Calculated properties

ScInN2 in P3m1 / GW (G0W0 from PBE) / computed smallest direct gap: 1.699 eV
Cs2ThF6 in P-62m / DFT-HSE06 / computed smallest direct gap: 8.692 eV
Zn2HgCdS4 in P3m1, #156, ε_biax = +3% in the (0001) plane / HSE06@PBE / computed smallest direct gap: 1.663 eV
In2Al2BN5 in R3m, at 12 GPa / DFT-PBE / computed smallest direct gap: 0.441 eV
ilmenite CdSnO3 in R-3 / PBE0@PBE / computed smallest direct gap: 3.606 eV [measured: band gap 3.07 eV (ilmenite)]
ordered Cd0.5Zn0.5Te in P-4m2, #115, uniaxially strained by -1.5% along [100] / HSE06@PBE / computed smallest direct gap: 1.643 eV
cubic AlAs / WC / computed smallest direct gap: 1.661 eV [measured: smallest direct gap 3.03 eV (zinc blende, 300 K)]
AgInBr2 in P-3m1, +3% biaxial strain in the (0001) plane / B3LYP / computed smallest direct gap: 2.825 eV
VTaO5 in Pmn2_1, #31, ε_biax = +1.6% in the (010) plane / PBE0+D3(BJ) / computed smallest direct gap: 3.995 eV
In5GaSe5S in P3m1, +1.5% uniaxial strain along [1-100] / PBEsol+D3 / computed smallest direct gap: 0.177 eV
Ti2ZrHfS8 in Pm, #6, ε_biax = -3.6% in the (001) plane / PBE0+D3(BJ)-ATM (remark: doubtful: the step to a band edge, which was taken from another method's bands, may not hold here) / computed smallest direct gap: 1.704 eV
ordered MoSe0.5Te1.5 in P3m1, #156, uniaxial strain ∥ [11-20]: +2%, transverse dimensions constant / BLYP / computed smallest direct gap: 0.812 eV